Computed values

Compound  Space group  System  Functional  Mean distance to the nearest neighbour [Å]  Shortest distance from Ga to its first shell of neighbours [Å]  Longest distance from Ga to its first shell of neighbours [Å]
InGaSeTe  #69  under biaxial strain of +2.25% in the (001) plane, other dimensions fixed  r2SCAN  2.731  2.445  2.666